DFT results

compound & functional & remark & distance to the closest Co atom at the transition state for the easiest surface hop [Å] & height above the topmost atom of the clean surface at the saddle point of the lowest-barrier hop [Å] & Bader partial charge at the lowest-barrier hop's transition state [e] & unsigned Hirshfeld spin moment of the adatom in the transition state for the easiest hop [μ_B] \\
\hline
single Co adatom on Co(0001) with 25% of the surface-layer atoms replaced by Ga & RPBE & the added element's arrangement is assumed & 2.16 & 1.42 & 0.06 & 2.01 \\